{"compound": "Mg3MnO4", "space_group": "C2/m", "method": "r²SCAN+U", "shear elastic modulus [GPa]": 112, "elastic modulus (E) [GPa]": 274}
{"compound": "Ga27As25N2", "space_group": "P1", "system": "(-111) surface", "method": "r2SCAN", "r2SCAN E_ads(CO2, molecular) [eV]": -0.19}
{"compound": "SiO2", "space_group": "I-42d", "method": "r²SCAN+rVV10", "CBM effective mass [m0]": 0.54, "lab value": "SiO2 (amorphous): electron mass = 0.5 m_e (film, tunnelling effective mass, thermally grown thin oxide, Fowler-Nordheim tunnelling)"}
{"compound": "Sr2Pt7AlAs3", "space_group": "I-4m2", "method": "r2SCAN", "net magnetic moment μ [μ_B/atom]": 0.0}